Compound  Symmetry  Case  Method  Transition level above valence band (0/-1) [eV]  Transition level below conduction band (0/-1) [eV]
cubic Y2O3  Ia-3  vanadium (V, which isn't a vacancy) on Y's site, on the Y site with 6 O neighbours at a mean 2.28 Å, net spin 2 μB at charge 0 and 3 μB at charge -1  HSE06 hybrid DFT  4.08  1.58